Task: estimate the HSE06 result for In6CPN in P-1.
Answer: theoretical band gap 0.00 eV

Q: What does HSE06 give for a sheet of CoSeBr in C2/m (3 layers)?
A: The theoretical band gap is 1.97 eV.

Q: What does r²SCAN+SOC give for Cr in Im-3m?
A: The theoretical band gap is 0.00 eV.
When it is measured, the band gap is 0 eV (bcc, a metal, no gap).

Q: What does GGA-PBEsol give for YZrP2 in R-3m?
A: The theoretical band gap is 0.00 eV.